Calculated properties

r2SCAN predicts that a (1 1 0)-oriented surface of orthorhombic Zr2Se (space group Pnnm) has a surface energy of 1.38 J/m2. r2SCAN gives a (10-17)-oriented surface of rhombohedral KGd2H2S2 (space group R-3m) a surface energy of 0.60 J/m2. r²SCAN+rVV10 predicts that a (1 0 3)-oriented surface of tetragonal Li3Cd6In3Te4Se8 (space group P-4) has a surface energy of 0.50 J/m2. r2SCAN predicts that the (112) surface of Ta7SnO (space group I-4m2) has a surface energy of 2.11 J/m2. r2SCAN gives a (1 0 1)-oriented surface of tetragonal silicon disulfide (space group I-42d) a surface energy of 0.12 J/m2. PBEsol predicts that a (20-21)-oriented surface of C14 HfAl2 (space group P63/mmc) has a surface energy of 1.79 J/m2. r2SCAN predicts that a (2 2 -3)-oriented surface of monoclinic PdHf7O16 (space group Cc) (remark: may be polar) has a surface energy of 1.53 J/m2. r2SCAN predicts that a (1 1 0)-oriented surface of double perovskite Sr2InSbO6 has a surface energy of 1.32 J/m2. r2SCAN predicts that a (2 1 0)-oriented surface of cubic BaPbSe2 (space group Fd-3m) has a surface energy of 0.36 J/m2. r2SCAN predicts that a (0 0 1)-oriented surface of tetragonal YPd5Hg2 (space group I4/mmm) has a surface energy of 1.02 J/m2. r2SCAN gives a (10-13)-oriented surface of hexagonal Sc2Co3Ga (space group P63/mmc) a surface energy of 1.88 J/m2. r²SCAN+rVV10 gives a (0 0 1)-oriented surface of orthorhombic BiCuS2 (space group Pnma) a surface energy of 0.40 J/m2. r2SCAN predicts that the (105) surface of SrFe2As2 (space group I4/mmm) has a surface energy of 0.76 J/m2. r2SCAN gives a (0 0 1)-oriented surface of CuAu-I Ga0.5Al0.5As a surface energy of 0.95 J/m2. r2SCAN predicts that a (1 1 -2)-oriented surface of monoclinic AgPd7O12 (space group P2/m) has a surface energy of 1.29 J/m2. r2SCAN gives a (1 0 1)-oriented surface of monoclinic Li5AlTe4 (space group P21/m) a surface energy of 0.23 J/m2. r²SCAN+rVV10 predicts that the (001) surface of CuGa2AsTe2 (space group I-4m2) (remark: may be polar) has a surface energy of 1.15 J/m2. r2SCAN predicts that the (10-10) surface of TbNi4B (space group P6/mmm) (no spin) has a surface energy of 2.18 J/m2. r2SCAN predicts that a (1 1 0)-oriented surface of tetragonal Cd2OS (space group I-42d) has a surface energy of 0.62 J/m2. r2SCAN predicts that the (0001) surface of Ti4CuC3 (space group P63/mmc) has a surface energy of 1.43 J/m2. r2SCAN gives the (310) surface of Ca12IrPb4 (space group Im-3m) a surface energy of 0.56 J/m2. r2SCAN gives the (121) surface of NdNiO3 (space group Pnma) a surface energy of 1.37 J/m2. r2SCAN gives a (1 1 2)-oriented surface of tetragonal Nb6O (space group P42/mnm) a surface energy of 2.03 J/m2. r2SCAN gives a (0001)-oriented surface of hexagonal NaY2S3 (space group P63/mmc) (a different cut) a surface energy of 0.65 J/m2.